Calculated properties

rhombohedral Sn6Ba3As4S15 [R3m, #160] | HSE06 | computed minimum direct energy gap 2.17 eV | computed Eg^SOC 2.09 eV
monoclinic Cd3MgLiP3 [Cm, #8] | r2SCAN, averaged at 300 K | mean hole effective mass mh* 0.34 m0
cubic Pd5Mg4As4 [P-43m, #215] | r2SCAN | magnetic moment 0.0 Bohr magnetons per atom
orthorhombic KHCl2 [Pnnm, #58] | DD-r2SCANH | lowest direct band-to-band transition energy minus band gap in DD-r2SCANH 0.00 eV
Cs3SbS4 [R3m] | r2SCAN+rVV10 | shear modulus μ 9.4 GPa | Young's modulus of elasticity 23.7 GPa
rhombohedral Ni2TlS3 [R-3m, #166], gap: HSE06, wavelength: 589, thickness: 500 | r2SCAN+rVV10 with independent particles and HSE06's gap, at long wavelengths | n(0) (IPA) 3.78 | IPA birefringence Δn(0) in the static limit 0.419
triclinic CaBaAs2O7 [P-1, #2] | r2SCAN | magnetic moment 0.0 Bohr magnetons per atom
tetragonal SnPdMg [P4/nmm, #129] | r2SCAN, for the best-conducting or the mean polarisation (remark: above a zero of ε1 at 2.61 eV that is too damped to count) | energy ħω_pl of the lowest plasma resonance (highest-conductivity or mean polarisation) 13.79 eV
orthorhombic Co2KSe2Br2 [Immm, #71] | r2SCAN+rVV10 | magnetic moment 0.0 Bohr magnetons per atom
trigonal Be2TiB2 [P-3m1, #164] | phonons alone in r2SCAN, at 300 K | mean free path of conduction electrons at 300 K with the r2SCAN meta-GGA 7.7 nm
orthorhombic Y3La [Cmcm, #63] | PBEsol | volume 32 A^3/atom
monoclinic YBrCl6 [C2/c, #15] | r2SCAN+rVV10 | volume 30 A^3/atom